Simulation summary

compound; case; functional; remark; standard deviation of the full EPR spectrum due to In, Ga and H hyperfine splittings [mT]; standard deviation σ of the entire In, Ga and H hyperfine pattern in ESR after removing the nucleus with the largest contribution [mT]; participation ratio P of the spin distribution (~170-atom cell, whole cell = 1)
amorphous In-Ga-Zn-O (In:Ga:Zn = 4:2:3); "O vacancy (charge +1; the missing O was bonded to 1 In, 1 Ga and 2 Zn; nearest metals Ga at 1.7 Å, Zn at 2.1 Å, Zn at 2.2 Å, In at 2.4 Å and Zn at 3.5 Å)"; LAK on r²SCAN geometries; "not checked against measurements; a learned potential made the glass; this form is never the stable one in HSE06"; 74.3; 14.3; 0.044